Simulation summary

At the DD-PBE0 level, a substitutional fluorine impurity (F_O) in amorphous InGaZnO₄ prepared by melt quenching at 270 K/ps (O site, pre-defect bonds 1.87/1.98 Å to Zn and 2.08/2.22 Å to In, EF = EC, vs. ½F₂ and ½O₂) (remark: a learned potential made the glass; not checked against measurements; one site in one model) shows a formation energy (charge +1) of -0.09 eV.
According to HISS, a missing oxygen atom near the interface of o-Hf₀.₅Zr₀.₅O₂(100) on a-SiO₂ (0.6 Å into the amorphous SiO2 from interface 1, at a site bonded to 1 Hf + 1 Si, Fermi level at the VBM of orthorhombic Hf0.5Zr0.5O2, against O2 molecules) (remark: one site in one model; includes a wider rearrangement of the stack; not converged with the cell's size; not checked against measurements) has a formation energy (charge +2) of -4.29 eV.
At the RPBE//rev-vdW-DF2 level, Mo(NO) adsorbed on Mo(110) (remark: the same calculation in rev-vdW-DF2 missed its lab check; a ligand is bound by another atom than usual; some starts fell apart, so it may be short-lived) shows a formation energy (against Mo(s), NH3(g), H2O(g) and H2(g)) of 2.15 eV.
At the RPBE//rev-vdW-DF2 level, AlHCp adsorbed on Al/Sc-terminated Al3Sc(111) (remark: the same calculation in rev-vdW-DF2 missed its lab check) shows a formation energy (against Al(s), CH4(g) and H2(g)) of 5.91 eV.
According to RPBE//rev-vdW-DF2, the Ni(CH₂CHCH₂) adsorbate on the NiAl(110) slab with mixed Al–Ni termination and a pre-existing Al adlayer of 12.8 atoms/nm² (simulation cell of 0.94 nm² in the surface plane) (remark: the same calculation in rev-vdW-DF2 missed its lab check on clean surfaces) has a formation energy (against Ni(s), CH4(g) and H2(g)) of 2.20 eV.
According to RPBE, Cu self-adatom on fcc Cu(100) (unreconstructed surface, larger 175-site supercell) (remark: not checked against measurements) has a formation energy (against the bulk) of 0.55 eV.
According to r2SCAN+rVV10//rev-vdW-DF2, SiHF(ads) on TiSi₂(111) (C54 phase, Si termination) with a precoverage of 17.6 Si/nm² (simulation cell of 1.36 nm² in the surface plane) (remark: the same calculation in rev-vdW-DF2 missed its lab check on clean surfaces; the surface itself rearranges; the layer rearranges into a lower form than its reference; the layer has a lower arrangement that the search missed; the search may have missed a lower arrangement of the layer) has a formation energy (against HF(g), SiH4(g) and H2(g)) of -2.12 eV and a change in adsorption energy from the clean surface (positive if weaker) of -0.48 eV.
According to rev-vdW-DF2, Cu(cyclo[CCHCHCHCH]) adsorbed on Al-terminated θ-CuAl2(001) (remark: this method missed its lab check) has a formation energy (against Cu(s), CH4(g) and H2(g)) of 5.51 eV.